Calculated properties

## full-Heusler AlCo₂Mn
MGGAC results
D(E) averaged from about 0.4 eV below to about 0.4 eV above E_F: 0.725 states/eV per atom
spin polarization around the Fermi energy: 24.18 %
largest on-site spin moment: 3.031 μB

## Mg3ZnSe4 [P-43m]
G0W0+BSE results
50th-percentile optical transition energy: 5.741 eV

## CaSrRb₂As₂ [P4̄m2]
BEEF-vdW results
V/N: 38.8 Å3/atom

## CdAgNaSeS [P3m1], superlattice, 1/1 stacking
PET-OMAD-S (machine-learned potential) results
G_H: 13.14 GPa
Hill Young's modulus E_H: 35.20 GPa
elastic stiffness constant C11: 70.35 GPa
elastic stiffness constant C12: 41.71 GPa
elastic stiffness constant C13: 20.18 GPa
elastic stiffness constant C33: 43.71 GPa

## CoFe₂Cr [I4̄m2]
vdW-DF2 results
remark: doubtful: it includes the strain energy of another functional's geometry
ΔH_f: 0.14 eV per atom

## B₂AsP [P4̄m2], superlattice, 3/3 stacking
DFT (PBEsol) results
V/N: 12.6 Å3/atom

## Mg₂RbCsSb₂ [P4mm]
r2SCAN meta-GGA results
unit-cell edge length a: 4.916 Å
c: 8.846 Å
crystallographic density D_x: 3.966 g/cm³
average nearest-neighbor distance: 3.218 Å
average bond length from Mg to its 4 closest atoms: 2.935 Å

## Ta₂NaLiSe₆ [Amm2]
DFT (PBEsol) results
directional harmonic mean hole mass ⟨1/m_h*⟩⁻¹: 0.693 mₑ

## Fe₂WMoTa₄ [P4/mmm], superlattice, 1/1 stacking
HSE12s results
total magnetic moment per atom: 0.37 Bohr magnetons per atom

## RhIrSi₂ [Pmn2₁], superlattice, 2/2 stacking
r2SCAN meta-GGA results
crystallographic density D_x: 10.49 g/cm³
average nearest-neighbor distance: 2.409 Å
unit-cell edge length a: 3.148 Å
b lattice parameter: 11.11 Å
c: 6.357 Å
average bond length from Ir to its 6 closest atoms: 2.471 Å

## NbSeS [P3m1], superlattice, 4/4 stacking
rev-vdW-DF2 results
D(E) averaged from about 0.4 eV below to about 0.4 eV above E_F: 0.534 states/eV per atom

## LaFe2Sn2 [I4/mmm]
PBEsol+DMFT results
largest long-lived d-shell local moment in the paramagnetic state: 2.290 μB
largest instantaneous d-shell moment m_inst: 2.586 μB

## BiTaTi [P4/nmm]
rev-vdW-DF2 results
calculated E_g: 0.00 eV

## Al₅Ru₃Co₃Ge [Cmm2], superlattice, 1/1 stacking
DFT (PBEsol) results
D(E) averaged from about 0.4 eV below to about 0.4 eV above E_F: 0.534 states/eV per atom

## BaSrCd2Bi2H2 [P21/m], 2 + 2 superlattice
HSE06 hybrid DFT results
calculated E_g: 0.71 eV

## Ga₄HoY [F4̄3m], superlattice, 1/1 stacking
BEEF-vdW results
calculated E_g: 0.00 eV